## AgAl(S<sub>1−x</sub>Se<sub>x</sub>)<sub>2</sub> (x = 0.104) (I-42d), substitutionally disordered alloy
HSE06 results
calculated band-gap energy (incl. SOC): 2.97 eV
calculated band-gap bowing: 0.93 eV

## TlSnPS4 (Pna21), (100) surface, ending in S over S and Tl
r2SCAN+rVV10 results
isotropic part of the surface stress tensor (positive for tension): 0.1 N/m